Calculations on bis(acetylacetonato)dicarbonylruthenium adsorbed on a full inhibitor layer of bis(dimethylamino)dimethylsilane (bound by SiMe2(NMe2)2 → SiC6H17N2* + ½ H2; 1.9 per nm²), less one molecule per cell, on clean Ru(0001) (1.57 nm² cell) with optB88-vdW//r²SCAN+rVV10 (remark: not checked against measurements) yield a ΔE_ads for the molecularly adsorbed state (negative = stable) of -2.31 eV.
With transition-state theory on ωB97M-V//r²SCAN+rVV10, we obtain for the reaction O-H* + Ru(EtCp)2 → O-Ru(EtCp)* + EtCpH (Ru(EtCp)2 = bis(ethylcyclopentadienyl)ruthenium) at a full inhibitor layer of (dimethylamino)dimethyl(3,3,3-trifluoropropyl)silane (bound by SiMe2(C2H4CF3)(NMe2) + H* → SiC5H10F3* + C2H7N; 2.1 per nm²), less one molecule per cell, on a-SiO₂ (4.1 OH/nm²) (1.45 nm² cell, gas at 10 Pa) (remark: not checked against measurements; from a constrained structure, not a true saddle; one patch of a glass that a learned potential made; the slab has a lower form; with estimated vibrations) a base-10 logarithm of the per-site net rate in s⁻¹ at 150 °C, assuming no competing reactions of -23.4, a base-10 logarithm of the per-site net rate in s⁻¹ at 250 °C, assuming no competing reactions of -19.3 and a base-10 logarithm of the per-site net rate in s⁻¹ at 350 °C, assuming no competing reactions of -16.7.